crystal  symmetry  case  method  remark  result
reaction ZrI3* → ZrI2* + I* on Si-terminated ZrSi2(021) (axes c < a < b)  -  -  rev-vdW-DF2  -  breaking Zr-I bond distance at the TS 3.53 angstrom; transition-state imaginary-mode wavenumber with immobile slab atoms, sign dropped 52 cm^-1; net Bader charge of the adsorbate at the transition state -0.02 e; ZPE(TS) − ZPE(reactant state) -0.01 eV
β-Si3N4(0001) with 6.0 NH2 and 6.0 NH per nm²  -  band of the wag of NH2 bonded to Hf and Si (one mode per cell) at the reacting site after the step N-H* + Hf(NMe2)4 → N-Hf(NMe2)3* + HNMe2, 1.5 nm² cell  rev-vdW-DF2  such values missed their lab check in r2SCAN+rVV10; the product may have lower forms  ν̃_harm 820 cm^-1
O-site N dopant in amorphous InGaZnO (In/Ga/Zn = 1/3/2)  -  at an O site originally bonded to Ga at 1.82 Å, Zn at 1.99 Å, Zn at 2.00 Å, Zn at 2.02 Å  HISS  a learned potential made the glass; not checked against measurements, and a related check on crystals missed; one site in one model  incorporation energy of ½N2 into the O vacancy (initial charge 0, final charge -1, Fermi energy at the CBM, negative if exothermic) -0.50 eV; incorporation energy of ½N2 into the O vacancy (initial charge +2, final charge -1, Fermi energy at the CBM, negative if exothermic) -1.61 eV
reaction 23/2 NiAl(s) + Ni(Me-amd)2(g) → 5/2 Ni5Al3(s) + 4 AlN(s) + 7/2 C(s) + 9/2 CH4(g)  -  Me-amd: N,N'-dimethylacetamidinate  optB88-vdW//rev-vdW-DF2  this method missed its lab check, putting depositions too far uphill  E_elec(products) − E_elec(reactants) -13.36 eV; Gibbs free energy change at 200 °C for gaseous reactants and products each at 1 bar -14.96 eV; Gibbs free energy change at 300 °C for gaseous reactants and products each at 1 bar -15.22 eV; Gibbs free energy change at 400 °C for gaseous reactants and products each at 1 bar -15.46 eV
ZrO2 (polar orthorhombic Pca2₁) doped with Y on 6.25% of the cation sublattice and charge-balanced by vacancies on 1.56% of O sites  -  (111) film at -2% biaxial strain, one quasi-random Zr30Y2O63 cell  r2SCAN+rVV10  -  average volume per cation 33.54 Å3; mean anion polar displacement (fluorite reference) 0.278 angstrom; σ_∥ (mean in-plane stress, tensile positive) -7.6 GPa
10-cation-layer free-standing (11-20) slab of hexagonal wurtzite ZnO (P63mc)  -  with 2 H2O taken up on each face per 29 Å² cell  r2SCAN+rVV10  not checked against measurements; sensitive to the arrangement of H  ⟨d_M–O⟩ for μ_3-O at the higher-E_vac surface 1.93 angstrom; mean Bader charge q_B of oxygen with 3 cation neighbours at the face where the vacuum level is higher -1.27 e; average bond length d of OH with 1 cation neighbor on the higher-vacuum-level side 1.95 angstrom; average Bader charge q(OH) at sites with 1 nearest-neighbour cation on the face of higher vacuum level -0.67 e; average bond length of OH bonded to 3 cations on the surface with the higher vacuum level 2.04 angstrom; atoms-in-molecules (AIM) charge averaged over OH species bonded to 3 cations on the face with the higher-lying vacuum level -0.66 e
ordered Hf0.5Zr0.5O2  Pc  vacancy on the O sublattice (VO), polar orthorhombic phase, Hf and Zr in alternate (001) planes, charge +1, spin 1/2, on the O site with 1 Hf and 2 Zr at a mean 2.11 Å, about C1 symmetry, nucleus: O with 2 Zr at 2.06 to 2.13 Å and 1 Hf at 2.15 Å, 2.13 Å from the atom with the most spin  r2SCAN on HSE06 geometries  in a test radical the isotropic part was over 25% off the all-electron value  isotropic hyperfine parameter a for ¹⁷O -10.7 MHz; ¹⁷O anisotropic hfi parameter (A∥ − a)/2 -3.52 MHz
loss of SiCl3 from cyclo[CH(SiCl3)CHCHCHCH](a) to give Cp(a) + SiCl3(a) on tetragonal-phase MoSi2 (Si-terminated (112) surface)  -  -  r2SCAN+rVV10//rev-vdW-DF2  not checked against measurements; the surface itself rearranges  reaction energy E_rxn, non-interacting separate adsorbates -0.11 eV